Computed values

Compound  Space group  Case  Method  Result
rhombohedral AlBN2  R3m  +0.75% uniaxial strain parallel to [0001]  TASK  calculated band gap 4.05 eV
tetragonal HfTa2Mo  P4/mmm  keeping the TiTa2Mo lattice  WC  density of states within about 0.2 eV of the Fermi level 1.197 states/eV per atom; mean Fermi velocity 4.571 10⁵ m/s